{"compound": "3C-SiC", "space_group": "F-43m", "system": "interstitial Li, charge +1, no free-carrier scattering, 1e20 defects/cm³", "method": "r²SCAN + T-matrix and Boltzmann transport", "remark": "this method missed its lab check on dopants that give free carriers; the defect's scattering is probably a little low; may not be converged in the phonon mesh", "lattice thermal conductivity κL at room temperature for a boundary mean free path of 20 nm [W/m·K]": 33.9, "lattice thermal conductivity κL at room temperature for a boundary mean free path of 100 nm [W/m·K]": 91.0, "lattice thermal conductivity κL at room temperature for a boundary mean free path of 1000 nm [W/m·K]": 205}